* Al in Fm-3m, freestanding (111) thin film (t = 0.69 nm), 3 atomic layers, with 7.3 N atoms/nm² adsorbed in an ordered layer on the top face, 300 K, current along [1-21]: r²SCAN (remark: not checked against measurements) ballistic conductance per width 7.48 G₀/nm, ballistic conductance per cross-sectional area 0.839 ×10¹⁵ S/m², ratio to the bulk's ballistic conductance per area 0.589, ratio to the bulk's conductivity (at the same constant relaxation time) 0.353, ratio to the clean film's ballistic conductance (along the same crystal direction) 0.684
* metathesis reaction MoCl5 + Zn(C2H5)2 → Mo(C2H5)Cl4 + Zn(C2H5)Cl in the gas phase: ωB97M-V//ωB97X-D3(BJ) Eckart tunneling factor at the highest transition state (100 °C) 1, Eckart tunneling factor at the highest transition state (200 °C) 1, Eckart tunneling factor at the highest transition state (300 °C) 1, Eckart tunneling factor at the highest transition state (400 °C) 1
* gaseous InH3(NHMe2), name: (dimethylamine)trihydridoindium: binary-encounter-Bethe (BEB) theory on Hartree-Fock orbitals with an ωB97M-V threshold (remark: not checked against measurements) electron-impact ionization rate coefficient (Maxwellian electrons, kT = 2 eV) 4.7e-16 m³/s, electron-impact ionization rate coefficient (Maxwellian electrons, kT = 3 eV) 3.3e-15 m³/s, electron-impact ionization rate coefficient (Maxwellian electrons, kT = 5 eV) 2e-14 m³/s, electron-impact ionization rate coefficient (Maxwellian electrons, kT = 10 eV) 9.5e-14 m³/s
* amorphous In-Ga-Zn oxide (In:Ga:Zn = 2:1:2), In atom (bonded to 6 O; 3.33 Å from the defect) at interstitial H (charge -1; as a hydroxyl; nearest metals Ga at 2.3 Å, In at 2.4 Å, In at 2.6 Å, Zn at 2.7 Å and In at 2.9 Å): HSE06 on r²SCAN geometries (remark: such values missed their lab check, which had only other elements; a learned potential made the glass; metals trap two of the electrons, and in HSE06 such forms are almost never as stable as charge +1; the sign means little, as η is near 1) quadrupole coupling C_Q of ¹¹⁵In -158 MHz
* SiCl2N(CH3)2_ads → SiClN(CH3)2_ads + Cl_ads on silicon-terminated Mo3Si(110): r²SCAN+rVV10//rev-vdW-DF2 (remark: not checked against measurements) reaction energy (each species adsorbed separately) 0.08 eV
* hydroxylated monoclinic HfO2(-111), with 2.3 terminal OH and 2.3 bridging OH per nm², O atom (bonded to C, and to Hf of the surface) of intact adsorbed EtCOOH, coverage 0.76 per nm²: PBEsol ΔSCF on r²SCAN+rVV10 geometries (remark: not checked against measurements; at best metastable, as a reacted form is lower) core-level O 1s binding-energy shift (relative to O bonded to C in gaseous EtCOOH) -0.66 eV
* clean (100)-oriented TiN surface, reaction RuCp2 → C10H9Ru* + H* (by C-H scission, on the surface's metal atoms; RuCp2 = bis(cyclopentadienyl)ruthenium) at a full inhibitor layer of bis(dimethylamino)dimethylsilane (bound by SiMe2(NMe2)2 → SiC4H12N* + C2H6N*; 1.1 per nm²), 1.78 nm² cell, gas at 10 Pa: transition-state theory on r²SCAN+rVV10 (remark: not checked against measurements; its electronic state is in doubt; with estimated vibrations) Arrhenius activation energy of the reaction from the adsorbed state (250 °C) 1.66 eV, log10 of the prefactor of the reaction from the adsorbed state in s⁻¹ (250 °C) 12.8, log10 of the rate constant of the reaction from the adsorbed state in s⁻¹ (250 °C) -3.2
* interstitial O in amorphous In-Zn oxide (In:Zn = 5:1), at a site where it rests at charge 0 as a peroxide ion, with O bonded to In at 2.19 Å, In at 2.26 Å, In at 2.37 Å, and O bonded to In at 2.18 Å, Zn at 2.20 Å, In at 2.23 Å, Fermi level at the conduction band minimum, against ½O2: DD-PBE0 (remark: a learned potential made the glass; not checked against measurements, and a related check on crystals missed; a single hole may be bound too weakly; one site in one model; a lower form of another sort isn't counted) formation energy (charge -1) 0.27 eV